trigonal ordered Hf$_{0.25}$Zr$_{0.75}$Se$_2$ (space group P$\bar{3}$m1, trigonal), +1% (0001) biaxial strain by DFT (LDA) -> strain energy 2.181 meV atom⁻¹, average of the two in-plane principal stresses (tension taken as positive) 1.441 GPa
trigonal MoN$_2$Nb (space group P$\bar{3}$m1, trigonal) by DFT (PBEsol) (remark: doubtful: it includes the strain energy of another functional's geometry) -> formation energy -1.03 eV atom⁻¹
GeSe, sheet, +1.5% biaxial strain in its plane by DFT (PBE) -> electron effective mass 0.22 m0
trigonal AlGa$_2$P$_3$ (space group P3m1, trigonal), +1% (0001) biaxial strain by DFT (PBEsol) -> unit-cell parameter a 3.891 Å, unit-cell parameter c 9.389 Å, density 3.498 g/cm^3, mean NN distance 2.362 Å, minimum distance from P to its nearest neighbors 2.355 Å, largest P–ligand distance in the first coordination shell 2.375 Å
MgAl2SiO6 (space group P-3m1), -3% biaxial strain in the (0001) plane by GW (G0W0 from PBEsol) -> calculated E$_g$ (direct) 5.063 eV
TlSe-type InKS$_2$ by HSE06@PBE -> calculated E$_{gap}$ 3.17 eV
trigonal ordered Ge$_{0.125}$Si$_{0.875}$C (space group P3m1, trigonal) by PET-OMAD-S (machine-learned potential) (remark: without LO-TO splitting) -> highest-frequency Γ mode without LO–TO splitting 889 cm⁻¹
hexagonal AlCNbTi (space group P$\bar{6}$m2, hexagonal), under uniaxial strain of +3% in the [0001] direction by DFT (PBEsol) (remark: without LO-TO splitting) -> highest-frequency Γ mode without LO–TO splitting 658 cm⁻¹
orthorhombic Co$_5$Fe$_3$ (space group Pmm2, orthorhombic), +1.6% (010) biaxial strain by PET-OMat-S (machine-learned potential) -> strain energy 3.243 meV atom⁻¹, average of the two in-plane principal stresses (tension taken as positive) -2.783 GPa
trigonal ordered HfS$_{0.5}$SeTe$_{0.5}$ (space group P3m1, trigonal), +2.4% (0001) biaxial strain by PBE+D3(BJ) -> unit-cell parameter a 3.799 Å, unit-cell parameter c 12.19 Å, density 7.350 g/cm^3, mean NN distance 2.674 Å, minimum distance from Te to its nearest neighbors 2.881 Å, largest Te–ligand distance in the first coordination shell 2.881 Å
defect chalcopyrite Ga$_2$Se$_4$Zn, +2% (001) biaxial strain by DFT (PBEsol) -> static k value 11.0
In3GaPAs3 (space group R3m), -3% uniaxial strain along [11-20] by DFT (PBEsol) -> average volume per atom 25.8 Å³ per atom
chalcopyrite MgP$_2$Si, +1.5% (001) biaxial strain by DFT (PBE) -> orientationally averaged effective hole mass (harmonic average) 0.339 m0, strain energy 2.243 meV atom⁻¹, average of the two in-plane principal stresses (tension taken as positive) 1.123 GPa
SnGeO4 (space group Cmmm), -3% biaxial strain in the (010) plane by rigid-ion Morse (force field) -> average volume per atom 10.1 Å³ per atom
SbTiNbO6 (space group P-1), +1% biaxial strain in the (001) plane by PET-MAD-S 1.6 (machine-learned potential) -> average volume per atom 12.5 Å³ per atom
monoclinic HfO$_6$Zr$_2$ (space group C2, monoclinic), under uniaxial strain of -2.4% in the [100] direction by PET-OMat-S (machine-learned potential) -> strain energy 1.194 meV atom⁻¹, uniaxial tensile stress (negative in compression) -0.596 GPa